## tetragonal U<sub>2</sub>N<sub>2</sub>Te (I4/mmm, no. 139), (101) surface, slab thickness = 11.0 Å
GGA-PBEsol results
mean distance to the nearest neighbour: 2.369 Å
distance between the film's outermost nuclei: 9.420 Å
shortest distance between two atoms: 2.088 Å

## tetragonal TaSiTe (P4/nmm, no. 129), free-standing 2D crystal, 2L
r2SCAN+D3(BJ) results
mean distance to the nearest neighbour: 2.662 Å
height between the outermost atoms: 16.91 Å
mean spacing of the layers: 10.10 Å

## trigonal Al<sub>4</sub>CuAg (P3m1, no. 156), (11-20) surface, slab thickness = 7.1 Å
r²SCAN results
mean distance to the nearest neighbour: 2.635 Å
distance between the film's outermost nuclei: 5.681 Å
shortest distance between two atoms: 2.426 Å

## Cr2MoVN4 (P-6m2), (11-20) surface, 4.1 Å film
r²SCAN results
mean distance to the nearest neighbour: 1.953 Å
distance between the film's outermost nuclei: 2.689 Å
shortest distance between two atoms: 1.885 Å